Computed values

We ran r2SCAN+rVV10 on the cubic ZrO2(111) (distorted by relaxation)/Ir(111) interface (remark: an idealized interface; this method failed its lab check) and found that its inverse interfacial capacitance density in the optical limit is -0.1 m²/F and its clamped-ion EOT penalty is 0.0 angstrom.